compound & system & theory & remark & result \\
\hline
bare W(110) surface & reaction HfCl4 → HfCl3* + Cl* at a full inhibitor layer of imidazole (bound by imidazole → C3H3N2* + ½ H2; 6.1 per nm²), less one molecule per cell,, 1.48 nm² cell, gas at 10 Pa & transition-state theory on optB88-vdW//r2SCAN+rVV10 & not checked against measurements; an unconfirmed saddle; the inhibitors move aside, over an unknown barrier; with estimated vibrations & Arrhenius activation energy of the reaction from the adsorbed state (250 °C) 0.32 eV; log10 of the rate constant of the reaction from the adsorbed state in s⁻¹ (250 °C) 10.0; log10 of the reverse rate constant in s⁻¹ (250 °C) 10.2; log10 of the forward rate per site in s⁻¹, ignoring the reverse reaction (250 °C) 4.1 \\
a-HfO₂ surface covered with fluorine at 6.7 atoms/nm² & reaction F* + Hf(NEtMe)4 → NEtMe* + HfF(NEtMe)3 (Hf(NEtMe)4 = tetrakis(ethylmethylamido)hafnium), 1.19 nm² cell, gas at 10 Pa & transition-state theory on optB88-vdW//r2SCAN+rVV10 & r2SCAN+rVV10 missed its lab check on sticking probabilities; a higher saddle may lie on the way; crowded by its periodic images; one patch of a glass that a learned potential made; the slab has a lower form & Arrhenius activation energy of the reaction from the adsorbed state (250 °C) 0.63 eV; log10 of the rate constant of the reaction from the adsorbed state in s⁻¹ (250 °C) 5.1; log10 of the reverse rate constant in s⁻¹ (250 °C) 8.3; log10 of the forward rate per site in s⁻¹, ignoring the reverse reaction (250 °C) 4.0 \\
bare Cu(111) surface & reaction Ru(chd)(CO)3 → Ru(CO)3* + chd* (Ru(chd)(CO)3 = tricarbonyl(1,3-cyclohexadiene)ruthenium) at a full inhibitor layer of acetylacetone (enol) (bound by Hacac → C5H7O2* + ½ H2; 2.7 per nm²), 1.48 nm² cell, gas at 10 Pa & transition-state theory on optB88-vdW//r2SCAN+rVV10 & not checked against measurements; from a constrained structure, not a true saddle; the inhibitors move aside, over an unknown barrier; with estimated vibrations & Arrhenius activation energy of the reaction from the adsorbed state (250 °C) 0.80 eV; log10 of the rate constant of the reaction from the adsorbed state in s⁻¹ (250 °C) 6.3; log10 of the reverse rate constant in s⁻¹ (250 °C) 2.3; log10 of the forward rate per site in s⁻¹, ignoring the reverse reaction (250 °C) -3.9 \\
clean TiN(100) surface & reaction Y(MeCp)3 → C18H20Y* + H* (by C-H scission, on the surface's metal atoms; Y(MeCp)3 = tris(methylcyclopentadienyl)yttrium) at a full inhibitor layer of aniline (bound by aniline → C6H6N* + ½ H2; 4.5 per nm²), 1.78 nm² cell, gas at 10 Pa & transition-state theory on r2SCAN+rVV10 & not checked against measurements; a higher saddle may lie on the way; from a constrained structure, not a true saddle; with estimated vibrations & Arrhenius activation energy of the reaction from the adsorbed state (250 °C) 3.07 eV; log10 of the prefactor of the reaction from the adsorbed state in s⁻¹ (250 °C) 13.3; log10 of the rate constant of the reaction from the adsorbed state in s⁻¹ (250 °C) -16.2; log10 of the reaction probability per collision (250 °C) -30.2 \\
amorphous SiO₂ film surface with an areal OH density of 4.1/nm² & reaction OH* + Si(OH)(OtBu)3 → C12H27O4Si* + H2O (Si(OH)(OtBu)3 = tris(tert-butoxy)(hydroxy)silane) at a full inhibitor layer of (dimethylamino)trimethylsilane (bound by SiMe3(NMe2) + H* → SiC3H9* + C2H7N; 2.8 per nm²), 1.45 nm² cell, gas at 10 Pa & transition-state theory on rev-vdW-DF2//r2SCAN+rVV10 & not checked against measurements; one patch of a glass that a learned potential made; the slab has a lower form; with estimated vibrations & Arrhenius activation energy of the reaction from the adsorbed state (250 °C) 2.92 eV; log10 of the rate constant of the reaction from the adsorbed state in s⁻¹ (250 °C) -15.6; log10 of the reaction probability per collision (250 °C) -29.9 \\
bare Ru(0001) surface & reaction Hf(NMe2)4 → C8H23HfN4* + H* (by C-H scission; Hf(NMe2)4 = tetrakis(dimethylamido)hafnium) at a full inhibitor layer of 1,3-diisopropylimidazol-2-ylidene (bound by IiPr → C9H15N2* + ½ H2; 1.9 per nm²), 1.57 nm² cell, gas at 10 Pa & transition-state theory on r2SCAN+rVV10 & not checked against measurements; with estimated vibrations & Arrhenius activation energy of the reaction from the adsorbed state (250 °C) 1.16 eV; log10 of the prefactor of the reaction from the adsorbed state in s⁻¹ (250 °C) 8.6; log10 of the rate constant of the reaction from the adsorbed state in s⁻¹ (250 °C) -2.6; log10 of the reaction probability per collision (250 °C) -15.4 \\